Formula	Symmetry	Case	Functional	Remark	Result
AuBr<sub>3</sub>	P2<sub>1</sub>/c	-	rev-vdW-DF2	-	mass density 5.982 g/cm³; average nearest-neighbor distance ⟨d<sub>NN</sub>⟩ 2.462 Å; lattice parameter along the a axis 6.653 Å; b 11.81 Å; lattice constant c 6.730 Å; angle between the a and c axes of the conventional cell 113.5 degrees
Ta<sub>4</sub>SnC<sub>2</sub>Se	P-6m2	-	DFT-r2SCAN	-	mass density 12.82 g/cm³; average nearest-neighbor distance ⟨d<sub>NN</sub>⟩ 2.364 Å; lattice parameter along the a axis 3.344 Å; lattice constant c 12.64 Å; Ta-site bond length averaged over the 3 nearest neighbours 2.202 Å
Hf<sub>2</sub>CrSi<sub>6</sub>	C222	-	DFT-r2SCAN	-	mass density 7.297 g/cm³; average nearest-neighbor distance ⟨d<sub>NN</sub>⟩ 2.530 Å; lattice parameter along the a axis 4.731 Å; b 8.440 Å; lattice constant c 6.582 Å; Hf-site bond length averaged over the 10 nearest neighbours 2.731 Å
Mn<sub>2</sub>Ir<sub>3</sub>Ge	P6<sub>3</sub>/mmc	-	DFT-r2SCAN	not the ground state	mass density 13.56 g/cm³; average nearest-neighbor distance ⟨d<sub>NN</sub>⟩ 2.555 Å; lattice parameter along the a axis 5.351 Å; lattice constant c 7.497 Å; Ir-site bond length averaged over the 12 nearest neighbours 2.773 Å
SrCa<sub>2</sub>In<sub>2</sub>As<sub>4</sub>	P-1	P-1 ordering	DFT-PBEsol	-	mass density 4.655 g/cm³; average nearest-neighbor distance ⟨d<sub>NN</sub>⟩ 2.725 Å; lattice parameter along the a axis 7.363 Å; b 8.472 Å; lattice constant c 8.587 Å
CoNi<sub>2</sub>In<sub>3</sub>	P-3m1	-	DFT-r2SCAN	-	mass density 9.415 g/cm³; average nearest-neighbor distance ⟨d<sub>NN</sub>⟩ 2.691 Å; lattice parameter along the a axis 4.431 Å; lattice constant c 5.403 Å; In-site bond length averaged over the 8 nearest neighbours 2.710 Å
Co<sub>2</sub>PdPtNi<sub>5</sub>	P-1	P-1-type order, 0% pairs of dissimilar atoms	DFT-r2SCAN	-	mass density 11.20 g/cm³; average nearest-neighbor distance ⟨d<sub>NN</sub>⟩ 2.471 Å; lattice parameter along the a axis 5.677 Å; b 6.740 Å; lattice constant c 6.765 Å
Mg<sub>2</sub>CdZnTe<sub>4</sub>	I-42m	-	DFT-HSE06	-	mass density 4.655 g/cm³; average nearest-neighbor distance ⟨d<sub>NN</sub>⟩ 2.727 Å; lattice parameter along the a axis 6.411 Å; lattice constant c 25.58 Å